Simulation summary

Crystal  System  Method  Result
CaF2 surface with (111) orientation  top Ca atom (originally bonded to 7 F) carrying 1 NMe2 (the surface has 1 F fewer), in-plane supercell area: 1.52 nm2  r2SCAN+rVV10  Bader charge of the Ca atom 1.67 e; total Bader charge of the ligands -0.79 e; outward displacement of the Ca atom 0.07 Å; length of the Ca atom's shortest bond to the surface 2.35 Å; number of the Ca atom's remaining bonds to the surface 6
clean GaN(11-20)  neutral Ca atom on Ga's site, 1.14 nm² cell  r2SCAN+rVV10  Bader charge of the Ca atom (in the second atomic layer) 1.46 e; Bader charge of the Ca atom (in the third atomic layer) 1.45 e; Bader charge of the Ca atom (in the fourth atomic layer) 1.45 e; Bader charge of the Ca atom (in the fifth atomic layer) 1.45 e